At the ωB97X-D3(BJ) level, gaseous ZnEtPh⁻ (doublet, anion of: ethyl(phenyl)zinc) (remark: the ion is at best metastable) shows a zero-point energy of 4.167 eV.

At the r2SCAN with HSE06 band edges level, the Mg interstitial in monoclinic hafnium dioxide (remark: the carriers may be the host's own; a lower state may be missing; a further charge may be stable) shows a highest stable charge of 2 e and a lowest stable charge of 1 e.

At the DFT-HSE06 level, an O vacancy with added NH near the interface of amorphous Al2O3 on bixbyite In2O3(001) (0.1 Å into the amorphous Al2O3 from interface 1) (remark: one site in one model; a nearby site is lower; a lower state of another sort isn't counted; a lower structure may be missing; not checked against measurements) shows a passivation reaction energy (negative if exothermic) exchanging atoms with N2 molecules and H2 molecules (Fermi level at mid-gap of bixbyite In2O3) of 2.11 eV and a passivation reaction energy (negative if exothermic) from NH3, releasing H2 (Fermi level at mid-gap of bixbyite In2O3) of 3.22 eV.

At the transition-state theory on RPBE//r2SCAN+rVV10 level, the reaction NH3(g) → NH2* + H* (dissociative adsorption; NH2 goes to the Si atom and H to the Ge atom) at the two atoms of one dimer (bare Si and bare Ge) on otherwise H-saturated Si(001)(2×1) (2.36 nm² surface cell) (remark: r2SCAN+rVV10 missed its lab check on barriers) shows a log10 of the rate constant of crossing the barrier in s⁻¹ (from the adsorbed state, 1000 °C) of 9.5.

According to DFT-r2SCAN, an extra Al atom in hydrogenated amorphous silicon carbide (SiC:H) with 42% H (charge 0, mean over cells' lowest sites) (remark: this method missed its lab check; the glass is a bond-switching model) has a distance from Al to its nearest atom of 1.83 Å.

According to scalar-relativistic MP2, the K–I pair (neutral atoms, isolated) (lowest electronic state found, relative to the separated-atom limit) (remark: not checked against measurements) has an interaction energy (2.6 Å apart) of -2.925 eV.

At the transition-state theory on ωB97M-V//r2SCAN+rVV10 level, the reaction Si-H* + HfCp(NMe2)3 → Si-Hf(C5H5)(NMe2)2* + HNMe2 (ligand exchange on a hydrogen-ended surface) on 2×1-reconstructed Si(100) with each dimer atom terminated by one H (1.18 nm² surface cell) (remark: not checked against measurements) shows a log10 of the rate constant of crossing the barrier in s⁻¹ (from the adsorbed state, 100 °C) of 2.1, a log10 of the rate constant of crossing the barrier in s⁻¹ (from the adsorbed state, 200 °C) of 4.3, a log10 of the rate constant of crossing the barrier in s⁻¹ (from the adsorbed state, 300 °C) of 5.7 and a log10 of the rate constant of crossing the barrier in s⁻¹ (from the adsorbed state, 400 °C) of 6.7.

At the DD-RSH-CAM level, Ge on Ba's site in rhombohedral BaTiO3 (R3m) shows a distance from the Ge atom to its nearest neighbour, O (charge +2) of 1.80 Å, a displacement of the Ge atom from the lattice site (charge +2) of 1.12 Å, a distance from the Ge atom to its nearest neighbour, O (charge 0) of 1.98 Å and a displacement of the Ge atom from the lattice site (charge 0) of 0.80 Å.

According to PBEsol + non-self-consistent spin-orbit coupling on rescaled r2SCAN geometries, a free-standing (110) slab, 0.67 nm thick, of cubic Mo (molybdenum) (Im-3m) (at 300 K, for charge transport in the [1-1-1] direction in a slab of 3 atomic planes) (remark: not checked against measurements) has a ballistic conductance per width of 13.8 G₀/nm, a ballistic conductance per cross-sectional area of 1.61 ×10¹⁵ S/m², a ratio to the bulk's ballistic conductance per area of 1.26 and a ratio to the bulk's conductivity (at the same constant relaxation time) of 1.01.

According to HSE06 on r2SCAN geometries, an O atom (bonded to 3 In; 3.78 Å from the defect) at an O vacancy holding one H (charge -1; as H on metal; the missing O was bonded to 3 In; nearest metals In at 1.8 Å, In at 2.0 Å, In at 2.5 Å, Zn at 2.6 Å and In at 3.6 Å) in amorphous indium gallium zinc oxide with an atomic ratio of In:Ga:Zn = 3:1:1 (remark: such values missed their lab check; a learned potential made the glass; metals trap two of the electrons, and in HSE06 such forms are almost never as stable as charge +1) has a quadrupole coupling C_Q of ¹⁷O of 4.83 MHz.

According to r2SCAN molecular dynamics, one impact of a neutral 6.8 eV Xe atom on pristine platinum (111) surface (polar angle of incidence 45°, impact parameters of 1.37 Å and 0.74 Å with respect to two first-layer Pt atoms, surface temperature 0 K, depth counted downward from the top host atom) (remark: one trajectory, not a mean) has a gain in potential energy (at 392.7 fs) of 1.09 eV.

At the DFT-r2SCAN level, an In atom (neighbours O at 2.07, 2.10, 2.11, 2.12 and 2.20 Å; nearest metal Ga at 3.11 Å; 5.01 Å from the defect) at an O vacancy (charge +1; the missing O was bonded to 3 In; nearest metals In at 1.7 Å, In at 2.2 Å, In at 2.3 Å, Ga at 3.1 Å and Zn at 3.4 Å) in amorphous indium gallium zinc oxide with an atomic ratio of In:Ga:Zn = 2:3:1 (remark: not checked against measurements; a learned potential made the glass; this method's Ga and In couplings were 30 to 70% too small in two measured radicals; the isotropic part lacks core polarization; this form is never the stable one in HSE06) shows an isotropic ¹¹⁵In hyperfine coupling of 136 MHz, a principal ¹¹⁵In hyperfine value (smallest in size) of 132 MHz, a principal ¹¹⁵In hyperfine value (middle in size) of 132 MHz and a principal ¹¹⁵In hyperfine value (largest in size) of 144 MHz.

At the ωB97M-V//ωB97X-D3(BJ) level, the gas-phase dissociative ionization e⁻ + (CF3)2CHOH → CF3CHCF3⁺ (rearranged) + OH + 2 e⁻ (parent molecule: hexafluoroisopropanol) shows a thermochemical threshold energy at 0 K of 13.33 eV.

According to r2SCAN+rVV10, the reaction N-SiCl3* + N2H4 → N-SiCl2(NHNH2)* + HCl (co-reactant's ligand exchange; following N-H* + SiCl4 → N-SiCl3* + HCl; the grafted Si is bonded to one NH of the surface) on β-Si3N4(0001) terminated with 6.0 NH2 and 6.0 NH groups per nm² (1.50 nm² surface cell) (remark: other bonds change too) has a zero-point correction to the reaction energy (from the separated reactants to the separated products) of -0.11 eV.

At the r2SCAN+rVV10 level, polar orthorhombic (Pca21) Hf0.5Zr0.5O2 with Ti on 6.25% of the cation sites ((111) film at +2% biaxial strain, one quasi-random Hf15Zr15Ti2O64 cell) (remark: not checked against measurements) shows a lattice constant a of 5.306 Å, a lattice constant b of 5.056 Å and a lattice constant c of 5.078 Å.

According to LAK on r2SCAN geometries, an O atom (bonded to 2 In and 2 Zn at 1.92 to 2.35 Å) in amorphous indium gallium zinc oxide with an atomic ratio of In:Ga:Zn = 4:2:3 (defect-free, melt-quenched sample 4) (remark: such values missed their lab check; a learned potential made the glass) has a quadrupole coupling C_Q of ¹⁷O of 4.20 MHz.

According to rev-vdW-DF2, the splitting of adsorbed SiBr2CH3 into adsorbed SiBrCH3 and one bromine adatom on the silicon-terminated (210) face of HfSi (axis lengths b < c < a) (remark: not checked against measurements) has a reaction energy (each species adsorbed separately) of -0.18 eV.

According to transition-state theory on rev-vdW-DF2//r2SCAN+rVV10, SiH2Cl2 adsorbed on clean p(2×2)-reconstructed Ge(100) surface with asymmetric dimers (1.28 nm² supercell) (remark: this method missed its lab check on desorption) has a Arrhenius activation energy of molecular desorption (250 °C) of 0.31 eV, a log10 of the rate constant of molecular desorption in s⁻¹ (150 °C) of 12.3 and a log10 of the rate constant of molecular desorption in s⁻¹ (250 °C) of 13.0.

At the optB88-vdW//rev-vdW-DF2 level, CHCHCH* → C2H2* + CH* on Si-terminated TaSi2(10-12) (remark: the same calculation in rev-vdW-DF2 missed its lab check; the surface itself rearranges) shows an activation barrier from the adsorbed reactant of 0.87 eV.

At the DFT-r2SCAN level, an O atom (bonded to 1 In, 1 Ga and 1 Zn; to 1 In, 1 Ga and 2 Zn without the defect; 3.93 Å from the defect) at an O vacancy holding two H (charge 0; as two H on metals; the missing O was bonded to 4 In; nearest metals In at 1.9 Å, In at 2.4 Å, In at 2.6 Å, In at 3.5 Å and In at 3.6 Å) in amorphous indium gallium zinc oxide with an atomic ratio of In:Ga:Zn = 2:1:1 (remark: not checked against measurements; a learned potential made the glass; includes a lasting rearrangement of the glass; with the core hole its sign may differ) shows an initial-state O 1s binding-energy shift (relative to its element's mean in the defect-free film) of 0.21 eV and an initial-state O 1s binding-energy shift (relative to the same atom without the defect) of -0.11 eV.

According to PBEsol on r2SCAN+rVV10 geometries, a free-standing (001) film of 4 cation layers cut from α-PbO2-type (Pbcn) SnO2 (indexed on a 4.7 × 5.7 × 5.2 Å cell, bare) (remark: not checked against measurements; it may have no barrier to the lower form; only metastable) has a surface energy (mean of both faces) of 1.52 J/m2, an energy relative to the bulk rutile (P42/mnm) phase of 683.6 meV per cation and a magnitude of the difference between its faces' vacuum levels of 0.16 eV.

At the LAK ΔSCF on r2SCAN geometries level, an O atom (bonded to 2 Zr at 1.94 to 2.02 Å with an angle of 110°; 3.8 Å into the amorphous ZrO2 from the electrode's outer plane) in a stack of non-crystalline ZrO2 confined between the (001) faces of two TiN electrodes (remark: atoms' shifts narrowly missed their lab check; one small model of the interface; the stack has a lower, rebuilt form; the oxide's binding energies are probably too high) shows a core-level O 1s binding energy (from the Fermi level, calibrated to one measured line) of 529.88 eV.

According to HSE06 on r2SCAN geometries, an O atom (bonded to 2 Ga and 1 Zn; 3.83 Å from the defect) at interstitial H (charge +1; as a hydroxyl; nearest metals Ga at 2.3 Å, Zn at 2.3 Å, Ga at 2.4 Å, Ga at 2.6 Å and Zn at 2.8 Å) in amorphous Ga-Zn oxide (Ga:Zn = 1:1) (remark: such values missed their lab check; a learned potential made the glass) has a quadrupole coupling C_Q of ¹⁷O of 4.63 MHz.

According to RPBE//rev-vdW-DF2, the reaction Mo((CH3)3CN)2(N(CH3)2)* → Mo((CH3)3CN)(N(CH3)2)* + (CH3)3CN* on Mo/N-terminated β-Mo2N(001) (remark: this method puts whole depositions too far uphill; the program warned about an electronic state) has a reaction energy (each species adsorbed separately) of -0.09 eV.

According to DFT-PBEsol, NiAl (CsCl prototype), Σ3 (112)[1-10] symmetric tilt grain boundary, Mo on Al site (solute coverage of one atom per 0.80 nm²) (remark: not checked against measurements) has a Rice-Wang change in the work of separation per solute atom (negative if embrittling) (solute at its most stable site on either fracture surface) of -0.22 eV.

At the ωB97M-V without VV10//ωB97X-D3(BJ) level, gaseous Mg(vinyl)Cl (name: chloro(vinyl)magnesium) shows a dipole moment of 2.03 D.

At the r2SCAN+rVV10 level, the reaction Si-O + H2O → Si-OH + H-O of one molecule with one Si-O bond in H-free a-SiO_xC_y with 9 at.% C (cell composition Si42C10O64) (arithmetic mean across 3 typical bonds) (remark: barely checked against measurements; the glass is a bond-switching model; probably about 0.2 eV too low, to judge by coupled cluster on molecules; at some sites the attacked bond doesn't fully break) shows a transition-state energy (relative to the free gas and the empty glass) of 1.48 eV.

At the DFT-PBEsol level, germanium-doped ZrO2 in the polar Pca2_1 phase, Ge on 6.25% of cation sites (one Zr30Ge2O64 quasi-random supercell as a single-domain (001) film, equibiaxial strain of -1%, Voigt axes set with 1 on the long axis and 3 on the polarization vector counted from the fluorite structure) (remark: not checked against measurements) shows a piezoelectric constant d33,f of a clamped film (along its normal) of -3.89 pm/V.

According to HSE06 on r2SCAN+rVV10 geometries, an antiparallel bilayer of CdI2-type PbCl2 on InSe in AbbA BaC stacking (sites labeled bottom to top, uppercase for anions and lowercase for cations, strained to the same lattice parameter) (remark: not checked against measurements) has a theoretical band gap of 2.09 eV.

According to HSE06 (relaxed in HSE06), F on O's site in amorphous In-Zn oxide (In:Zn = 1:5) (at an O site originally bonded to Zn at 1.94 Å, Zn at 1.94 Å, Zn at 2.03 Å, Zn at 2.14 Å) (remark: a learned potential made the glass; not checked against measurements; one site in one model) has a transition level below conduction band (+1/-1) of -0.77 eV.

At the DFT-r2SCAN level, a Zn atom (bonded to 3 O and 1 H; to 4 O without the defect; 1.71 Å from the defect) at an O vacancy holding one H (charge +1; as H on metal; the missing O was bonded to 1 In, 1 Ga and 2 Zn; nearest metals Ga at 1.9 Å, Zn at 2.1 Å, Zn at 2.5 Å, In at 2.6 Å and Ga at 3.5 Å) in InGaZnO4 (amorphous, quench rate = 3 K/ps) (remark: not checked against measurements; a learned potential made the glass; without the cell's charged background, about 0.2 eV higher per unit of positive charge; with the core hole its sign may differ) shows an initial-state Zn 1s binding-energy shift (relative to its element's mean in the defect-free film) of 0.44 eV and an initial-state Zn 1s binding-energy shift (relative to the same atom without the defect) of 0.46 eV.

According to r2SCAN+rVV10, wurtzite Al0.75Sc0.25N with O on 6.25% of the anion sites and compensating vacancies on 2.08% of the cation sites ((0001) film at -3% biaxial strain, one quasi-random Al35Sc12N45O3 cell) has a density of 3.446 g/cm³, an effective polar phonon frequency (perpendicular to c) of 653 cm-1 and an effective polar phonon frequency (along c) of 560 cm-1.